## gaseous SrCl2
PBE0-D3(BJ) results
Sr-Cl distance (centre to ligand): 2.598 Å
intrinsic atomic orbital charge on the central Sr: 1.85 e
Bader charge on the central Sr: 1.65 e